Computed values

[r2SCAN meta-GGA] monoclinic In₂GaAlSb₂As₂ [Cm] (remark: doubtful: it includes the strain energy of another functional's geometry): mixing energy relative to In₂GaAlSb₄ and In₂GaAlAs₄ in the Cm structure = 21.13 meV/atom